1. monoclinic TlSmGeS₄ in P2₁/m, #11: r2SCAN+rVV10 shifted to the HSE06 gap (remark: 4f levels left out) direct absorption onset at α = 1 μm⁻¹ 3.34 eV, computed optical absorption onset relative to E_g 0.48 eV, direct absorption onset at α = 10 μm⁻¹ 3.93 eV, coefficient of direct absorption for 589 nm light 0.00 per μm, theoretical maximum power conversion efficiency of a 0.5 μm thick solar cell from direct absorption 2.5 %
2. monoclinic CaCd₂Br₆ in C2/m, #12: r2SCAN+rVV10 shifted to the HSE06 gap direct absorption onset at α = 1 μm⁻¹ 4.36 eV, computed optical absorption onset relative to E_g 0.18 eV, direct absorption onset at α = 10 μm⁻¹ 5.09 eV, coefficient of direct absorption for 589 nm light 0.00 per μm, theoretical maximum power conversion efficiency of a 0.5 μm thick solar cell from direct absorption 0.0 %
3. triclinic C₅H₇BrO₂Pd in P1̄, #2: r2SCAN+rVV10 shifted to the HSE06 gap direct absorption onset at α = 1 μm⁻¹ 4.04 eV, computed optical absorption onset relative to E_g 0.37 eV, direct absorption onset at α = 10 μm⁻¹ 4.21 eV, coefficient of direct absorption for 589 nm light 0.00 per μm, theoretical maximum power conversion efficiency of a 0.5 μm thick solar cell from direct absorption 0.2 %
4. Na3Al(BO3)2 in P-3m1: r2SCAN shifted to the HSE06 gap direct absorption onset at α = 1 μm⁻¹ 6.19 eV, computed optical absorption onset relative to E_g 1.57 eV, direct absorption onset at α = 10 μm⁻¹ 7.88 eV, coefficient of direct absorption for 589 nm light 0.00 per μm, theoretical maximum power conversion efficiency of a 0.5 μm thick solar cell from direct absorption 0.0 %
5. triclinic C₁₇H₁₅NO₄ in P1, #1: r2SCAN+rVV10 shifted to the HSE06 gap direct absorption onset at α = 1 μm⁻¹ 3.52 eV, computed optical absorption onset relative to E_g 0.02 eV, direct absorption onset at α = 10 μm⁻¹ 3.57 eV, coefficient of direct absorption for 589 nm light 0.00 per μm, theoretical maximum power conversion efficiency of a 0.5 μm thick solar cell from direct absorption 1.2 %
6. MgZnZrO4 in Imma: r2SCAN shifted to the HSE06 gap direct absorption onset at α = 1 μm⁻¹ 4.95 eV, computed optical absorption onset relative to E_g 0.04 eV, direct absorption onset at α = 10 μm⁻¹ 6.18 eV, coefficient of direct absorption for 589 nm light 0.00 per μm, theoretical maximum power conversion efficiency of a 0.5 μm thick solar cell from direct absorption 0.0 %
7. tetragonal LiInBr₄ in P4̄2c, #112: r2SCAN+rVV10 shifted to the HSE06 gap direct absorption onset at α = 1 μm⁻¹ 4.11 eV, computed optical absorption onset relative to E_g 0.03 eV, direct absorption onset at α = 10 μm⁻¹ 4.60 eV, coefficient of direct absorption for 589 nm light 0.00 per μm, theoretical maximum power conversion efficiency of a 0.5 μm thick solar cell from direct absorption 0.0 %
8. Rb2KIF6 in P-1: r2SCAN shifted to the HSE06 gap direct absorption onset at α = 1 μm⁻¹ 5.08 eV, computed optical absorption onset relative to E_g 0.06 eV, direct absorption onset at α = 10 μm⁻¹ 5.43 eV, coefficient of direct absorption for 589 nm light 0.00 per μm, theoretical maximum power conversion efficiency of a 0.5 μm thick solar cell from direct absorption 0.0 %
9. Na5PS4Cl2 in Amm2: r2SCAN shifted to the HSE06 gap direct absorption onset at α = 1 μm⁻¹ 4.47 eV, computed optical absorption onset relative to E_g 0.56 eV, direct absorption onset at α = 10 μm⁻¹ 5.34 eV, coefficient of direct absorption for 589 nm light 0.00 per μm, theoretical maximum power conversion efficiency of a 0.5 μm thick solar cell from direct absorption 0.0 %
10. orthorhombic KZnScF₆ in Imma, #74: r2SCAN shifted to the HSE06 gap direct absorption onset at α = 1 μm⁻¹ 7.51 eV, computed optical absorption onset relative to E_g 0.61 eV, direct absorption onset at α = 10 μm⁻¹ 8.45 eV, coefficient of direct absorption for 589 nm light 0.00 per μm, theoretical maximum power conversion efficiency of a 0.5 μm thick solar cell from direct absorption 0.0 %
11. Na2Al2SnS6 in C2/m: r2SCAN shifted to the HSE06 gap direct absorption onset at α = 1 μm⁻¹ 3.29 eV, computed optical absorption onset relative to E_g 0.66 eV, direct absorption onset at α = 10 μm⁻¹ 3.55 eV, coefficient of direct absorption for 589 nm light 0.00 per μm, theoretical maximum power conversion efficiency of a 0.5 μm thick solar cell from direct absorption 2.8 %
12. orthorhombic Cs₂Li₃GaSe₄ in Ibam, #72: r2SCAN+rVV10 shifted to the HSE06 gap direct absorption onset at α = 1 μm⁻¹ 3.77 eV, computed optical absorption onset relative to E_g 0.06 eV, direct absorption onset at α = 10 μm⁻¹ 4.03 eV, coefficient of direct absorption for 589 nm light 0.00 per μm, theoretical maximum power conversion efficiency of a 0.5 μm thick solar cell from direct absorption 0.3 %
13. Ca2AlNbO6 in P21/c: r2SCAN shifted to the HSE06 gap direct absorption onset at α = 1 μm⁻¹ 5.28 eV, computed optical absorption onset relative to E_g 0.18 eV, direct absorption onset at α = 10 μm⁻¹ 5.45 eV, coefficient of direct absorption for 589 nm light 0.00 per μm, theoretical maximum power conversion efficiency of a 0.5 μm thick solar cell from direct absorption 0.0 %
14. orthorhombic MgH₄S₂I₂ in Cmm2, #35: r2SCAN+rVV10 shifted to the HSE06 gap direct absorption onset at α = 1 μm⁻¹ 4.91 eV, computed optical absorption onset relative to E_g 0.16 eV, direct absorption onset at α = 10 μm⁻¹ 5.26 eV, coefficient of direct absorption for 589 nm light 0.00 per μm, theoretical maximum power conversion efficiency of a 0.5 μm thick solar cell from direct absorption 0.0 %
15. RbLiMnCl4 in P21/m: r2SCAN+U+rVV10 shifted to the HSE06 gap direct absorption onset at α = 1 μm⁻¹ 5.81 eV, computed optical absorption onset relative to E_g 0.15 eV, direct absorption onset at α = 10 μm⁻¹ 6.21 eV, coefficient of direct absorption for 589 nm light 0.00 per μm, theoretical maximum power conversion efficiency of a 0.5 μm thick solar cell from direct absorption 0.0 %
16. monoclinic NaH₂ICl₈ in C2/m, #12: r2SCAN+rVV10 shifted to the HSE06 gap direct absorption onset at α = 1 μm⁻¹ 3.25 eV, computed optical absorption onset relative to E_g 0.13 eV, direct absorption onset at α = 10 μm⁻¹ 3.29 eV, coefficient of direct absorption for 589 nm light 0.00 per μm, theoretical maximum power conversion efficiency of a 0.5 μm thick solar cell from direct absorption 2.4 %